Simulation summary

rock salt magnesium monoxide, F–Ga complex (F<sub>O</sub>–Ga<sub>Mg</sub>), charge 0, atom: Ga with 5 O at 2.10 to 2.29 Å and 1 F at 2.55 Å, part of the defect / r2SCAN meta-GGA / Bader charge of Ga (ground state): 0.73 e
β-Si<sub>3</sub>N<sub>4</sub>(0001), 6.0 nm⁻² NH<sub>2</sub> + 6.0 nm⁻² NH, + 5.3 nm⁻² HCl, one impact of a neutral 25 eV Ar atom, incident along the normal, on a line that passes 1.56 Å from Cl 2.5 Å above the top and 0.60 Å from H 0.7 Å above the top, slab at 0 K, depths below the host's highest atom, negative above it / r2SCAN molecular dynamics (remark: one trajectory, not a mean) / kinetic energy of the slab (at 426.2 fs): 5.05 eV / kinetic energy of the slab (at 467.1 fs): 4.09 eV / kinetic energy of the slab (at 507.8 fs): 4.18 eV
amorphous GaZnO_x (Ga/Zn = 2/1), Ga atom (bonded to 4 O; 3.63 Å from the defect) at interstitial H (charge -1; as a hydroxyl; nearest metals Ga at 2.4 Å, Ga at 2.4 Å, Ga at 2.6 Å, Ga at 2.9 Å and Ga at 3.0 Å) / r2SCAN meta-GGA (remark: such values missed their lab check; a learned potential made the glass; metals trap two of the electrons; includes a lasting rearrangement of the glass) / quadrupole coupling C_Q of ⁷¹Ga: 14.7 MHz / field-gradient asymmetry η: 0.48
clean wz-ZnO(10-10) surface, ordered monolayer of the thiol C7H8S (R-SH → RS* + H*, R = benzyl, H* on a surface anion), packing density 2.98 molecules/nm², 1 per supercell / BEEF-vdW on rev-vdW-DF2 geometries (remark: not checked against measurements) / reaction energy per molecule (from the uncoated surface and the gas, negative if favourable): -2.03 eV
amorphous In-Zn oxide (In:Zn = 1:2), Zn atom (bonded to 3 O at 1.91 to 1.93 Å), defect-free, quenched sample 4 / r2SCAN with semicore states (remark: such values missed their lab check; a learned potential made the glass) / quadrupole coupling C_Q of ⁶⁷Zn: 47.5 MHz
amorphous Na2Si2O5, one H2O molecule, at one cell's bottleneck, in a ring of 1 Na, 6 Si and 7 O atoms, centred 1.18 Å from the nearest atom of the undisturbed glass, closest contact H to O 1.43 Å / r2SCAN+rVV10 (remark: a learned potential made the glass; bonds of the glass change; for the intact gas, which may also react with the glass; one of the path's saddles is unconfirmed, so the barrier may be too low; a lower path may be missing) / length of the hop over the barrier: 2.8 Å / largest net move of an atom of the glass in the hop over the barrier: 1.5 Å / barrier of that single hop from its shallower side (at coarser settings): 0.31 eV / barrier of that single hop from its deeper side (at coarser settings): 0.75 eV
monoclinic gallia, Li–Zr complex (Li<sub>Ga</sub>–Zr<sub>Ga</sub>), charge 0, spin 1/2, on the Ga site with 4 O at a mean 1.84 Å and the Ga site with 6 O at a mean 2.00 Å, about C1 symmetry, nucleus: Ga with 6 O at 1.92 to 2.07 Å, 2.0 Å from the atom with the most spin / HSE06 hybrid DFT (remark: the isotropic part lacks core polarization) / principal ⁶⁹Ga hyperfine value (smallest in size): -56.8 MHz / principal ⁶⁹Ga hyperfine value (middle in size): -57.6 MHz / principal ⁶⁹Ga hyperfine value (largest in size): -58.5 MHz
an adatom of Ni on the S face on free-standing monolayer MoSSe (Janus 2H) / dielectric-dependent range-separated hybrid r2SCAN (remark: such values missed their lab check) / transition level above valence band (+1/0): 0.75 eV / transition level below conduction band (+1/0): 1.84 eV / transition level relative to the vacuum level (+1/0): -5.58 eV
monoclinic hafnium dioxide in P2<sub>1</sub>/c, Si–vacancy complex (Si<sub>Hf</sub>–V<sub>O</sub>), O site, CN = 3 (Hf), d<sub>avg</sub> = 2.08 Å, M = 1 μB (q = -1), 0 μB (q = -2) / r2SCAN meta-GGA (remark: the host also self-traps holes; such values missed their lab check) / emission width at 0 K (hole capture at charge -2): 0.44 eV
cation–anion codoped Pca2₁ HfO<sub>2</sub> (Y on 3.12% of cation sites, F on 1.56% of anion sites), mechanically free, single Hf<sub>31</sub>YO<sub>63</sub>F SQS, monodomain, long axis as 1, polarization as 3, sign of P taken from the fluorite reference / DFT (PBEsol) (remark: not checked against measurements) / piezoelectric constant e33: -1.31 C/m² / piezoelectric constant e31: -1.51 C/m² / piezoelectric constant e32: -1.38 C/m² / piezoelectric constant e15: -0.23 C/m² / piezoelectric constant e24: 0.67 C/m²
SiO<sub>2</sub>(101) (α-cristobalite, 4.9 single silanols/nm²), band of the O-H stretch of weakly hydrogen-bonded OH bonded to Si (the higher in wavenumber of 2 such; one mode per cell) at the reacting site after the step Mg-O-H* + HfCl4 → Mg-O-HfCl3* + HCl (earlier: MgCp2 binds at O-H and loses Cp as CpH, then H2O replaces the grafted group's Cp with OH, releasing CpH), cell covering 1.6 square nanometres / DFT (PBEsol) (remark: such values missed their lab check in r2SCAN+rVV10; the product may have lower forms) / harmonic wavenumber: 3646 cm-1
SiH<sub>2</sub>(CH<sub>3</sub>)<sub>2</sub>(ads) → SiH<sub>2</sub>CH<sub>3</sub>(ads) + CH<sub>3</sub>(ads) on W(110) / harmonic transition-state theory on optB88-vdW//rev-vdW-DF2 (remark: the same calculation in rev-vdW-DF2 missed its lab check on barriers; it probably has a faster way to split) / log10 of the forward rate constant in s⁻¹ (200 °C): 8.2 / log10 of the forward rate constant in s⁻¹ (300 °C): 9.1 / log10 of the forward rate constant in s⁻¹ (400 °C): 9.7 / log10 of the backward rate constant in s⁻¹ (300 °C, per site at unit coverages): 4.4 / log10 of the reaction probability per collision from the gas (300 °C): 0.0